Crystal & Symmetry & System & Functional & Remark & Isotropic hyperfine parameter a for zirconium-91 [MHz] \\
\hline
baddeleyite (ZrO$_2$) & - & Tc at the Zr position, charge -1, spin 1, about C1 symmetry, nucleus: Zr with 7 O at 2.05 to 2.27 Å, 3.18 Å from the atom with the most spin & r2SCAN on HSE06 geometries & hardly checked against measurements for such a metal; the isotropic part is numerically unsure by about 3 MHz; the isotropic part lacks core polarization; in a test radical the isotropic part was over 25% off the all-electron value & -6.51 \\
ordered Hf$_{0.5}$Zr$_{0.5}$O$_2$ & Pc, No. 7 & Ta at the Hf position neighboring Al at the Hf position, polar orthorhombic phase, Hf and Zr in alternate (001) planes, charge -1, spin 1/2, about C1 symmetry, nucleus: Zr with 7 O at 2.02 to 2.31 Å, 3.43 Å from the atom with the most spin & r2SCAN on HSE06 geometries & hardly checked against measurements for such a metal; the isotropic part is numerically unsure by about 3 MHz; the isotropic part lacks core polarization; in a test radical the isotropic part was over 25% off the all-electron value & -4.99 \\